Compound; Symmetry; System; Functional; Remark; Overall reaction energy per atom removed [eV]
InF3(01-12); -; reaction In* + 3 F* + HCOOH(g) → In vacancy + InF2(HCOO)(g) + HF(g) at a top In atom (originally bonded to 6 F), 1.17 nm² cell; HSE06-D3(BJ)//r2SCAN+rVV10; r2SCAN+rVV10 missed its lab check on which materials etch; 4.26
CoCl2 (10-14) surface; -; reaction Co* + 2 Cl* + 2 CO(g) → Co vacancy + CoCl2(CO)2(g) at a top Co atom (originally bonded to 5 Cl), lateral cell area of 1.49 nm²; ωB97M-V//r2SCAN+rVV10; "not checked against measurements; another spin state is close in energy"; 2.30
fluorinated bixbyite In2O3(111), with 3.4 F per nm²; -; reaction In* + 3 F* + 3 H(Me2amd)(g) → In vacancy + In(Me2amd)3(g) + 3 HF(g) (Me2amd = N,N'-dimethylacetamidinate) at a top In atom (originally bonded to 3 O and 3 F), 1.78 nm² cell; ωB97M-V//r2SCAN+rVV10; r2SCAN+rVV10 missed its lab check on which materials etch; 6.08
CuCl2 (001) surface; -; reaction Cu* + 2 Cl* + PMe3(g) → Cu vacancy + CuCl2(PMe3)(g) at a top Cu atom (originally bonded to 4 Cl), lateral cell area of 1.67 nm²; HSE06-D3(BJ)//r2SCAN+rVV10; "not checked against measurements; a lower magnetic state may exist; its electronic state is in doubt"; 1.80
surface-fluorinated rutile-type SnO2(110) with an areal F density of 9.3 nm⁻²; -; reaction Sn* + 4 F* + 2 CH4(g) → Sn vacancy + SnF2(CH3)2(g) + 2 HF(g) at a top Sn atom (originally bonded to 5 O and 1 F), lateral cell area of 1.29 nm²; ωB97M-V//r2SCAN+rVV10; "r2SCAN+rVV10 missed its lab check on which materials etch; sensitive to the slab's thickness"; 6.86
bulk crystalline Ga2O3; C2/m; etch reaction 1/2 Ga2O3(s) + 3 H(Me2amd)(g) → Ga(Me2amd)3(g) + 1.5 H2O(g) (Me2amd = N,N'-dimethylacetamidinate); r2SCAN+rVV10; -; 1.28
α-AlF3(01-12) at its fivefold site; -; reaction Al* + 3 F* + PMe3(g) → Al vacancy + AlF3(PMe3)(g) at a top Al atom (originally bonded to 5 F), 1.92 nm² cell; ωB97M-V//r2SCAN+rVV10; not checked against measurements; 3.93
ScF3(100) at its fivefold site; -; reaction Sc* + 3 F* + 2 Si(CH3)3(OCH3)(g) → Sc vacancy + ScF(OCH3)2(g) + 2 SiF(CH3)3(g) at a top Sc atom (originally bonded to 5 F), lateral cell area of 1.62 nm²; HSE06-D3(BJ)//r2SCAN+rVV10; "r2SCAN+rVV10 missed its lab check on which materials etch; the vacancy's form may be peculiar to r2SCAN+rVV10"; 5.78